Calculated properties

We ran r2SCAN on r2SCAN+rVV10 geometries on a surface Zr atom (bonded to 5 O; 0.9 Å below the surface's top heavy atom; one of 4 alike) of bare (001) surface of monoclinic ZrO2 (remark: the surface is metastable, as it has a lower form) and found that its ground-state Bader charge of Zr is 2.58 e and its q_Bader(Zr) with the core hole (hole charge included) is 2.62 e.